DFT results

When YB2C2 (space group P4/mbm, no. 127) is calculated with MS-B86bl, the formation energy per atom is -0.50 eV per atom.

When intermetallic Ti6Nb2PdPt3 (space group I4mm, no. 107) is calculated with PBEsol, the formation energy per atom is -0.57 eV per atom.

We ran PBEsol on intermetallic HfPd2Al (space group I4/mmm, no. 139) and found that its formation energy per atom is -0.84 eV per atom.

When Ag2AlGaSSe3 (space group P1) is calculated with PET-OMAD-S (machine-learned potential), the formation energy per atom is -0.52 eV per atom.

When Ta2RuCN2 (space group Pm, no. 6) is calculated with PET-OMAD-S (machine-learned potential), the formation energy per atom is -0.29 eV per atom.

We ran HSE06 on CsRb2Na3Bi2 (space group R-3m) and found that its formation energy per atom is -0.40 eV per atom.

When Sr3Sc2Au2O5Se2 (space group I4/mmm, no. 139) is calculated with LDA (remark: doubtful: it includes the strain energy of another functional's geometry), the formation energy per atom is -2.57 eV per atom.

When cesium hafnium iodide (space group Fm-3m, no. 225) is calculated with PET-MAD-S 1.6 (machine-learned potential), the formation energy per atom is -1.63 eV per atom.

When AuAlSSe (space group Pm, no. 6) is calculated with LDA (remark: doubtful: it includes the strain energy of another functional's geometry), the formation energy per atom is -0.37 eV per atom.

We ran HSE06 on intermetallic Ir2Cd3 (space group P-3m1, no. 164) and found that its formation energy per atom is 0.21 eV per atom.

When AgIn2 (space group P4/mmm) is calculated with r2SCAN, the formation energy per atom is -0.05 eV per atom.

When intermetallic SrCa2Au3 (space group P4/mmm, no. 123) is calculated with r2SCAN+SOC, the formation energy per atom is -0.80 eV per atom.

When silver tricyanomethanide (space group Ima2, no. 46) is calculated with LDA (remark: doubtful: it includes the strain energy of another functional's geometry), the formation energy per atom is 0.53 eV per atom.

We ran LDA on Ca2HfS4 (calcium hafnium sulfide) (space group I4/mmm, no. 139) and found that its formation energy per atom is -1.91 eV per atom.

When Cd2Zn2S3Se (space group Pm) is calculated with r2SCAN+D4 (remark: doubtful: it includes the strain energy of another functional's geometry), the formation energy per atom is -0.89 eV per atom.

When lutetium oxyselenide (space group P-3m1, no. 164) is calculated with r2SCAN+rVV10, the formation energy per atom is -3.41 eV per atom.

We ran PET-OMat-S (machine-learned potential) on Pb2SnSTe2 (space group P3m1) and found that its formation energy per atom is -0.40 eV per atom.

We ran rVV10 on ordered GeS0.5Se1.5 (space group P-3m1, no. 164) and found that its formation energy per atom is -0.12 eV per atom.

We ran HSE06 on CoPdP (cobalt palladium phosphide) (space group P4/nmm, no. 129) and found that its formation energy per atom is -0.53 eV per atom.

We ran r2SCAN on BeHgMg2S4 (beryllium mercury magnesium sulfide) (space group R3m, no. 160) and found that its formation energy per atom is -1.10 eV per atom.

We ran PBEsol on Cr6Al2GaC3 (chromium aluminum gallium carbide) (space group C2/m, no. 12) and found that its formation energy per atom is -0.17 eV per atom.

We ran r2SCAN+D3(BJ)-ATM on Ta2AgCl12 (tantalum silver chloride) (space group P-1, no. 2) and found that its formation energy per atom is -1.40 eV per atom.

We ran LDA on ordered GaAlSb1.5P3.5 (space group Imm2, no. 44) (remark: doubtful: it includes the strain energy of another functional's geometry) and found that its formation energy per atom is -0.02 eV per atom.

When intermetallic Ta2NbAu6Ga3 (space group Cmmm, no. 65) is calculated with MACE-MPA-0 (machine-learned potential), the formation energy per atom is -0.11 eV per atom.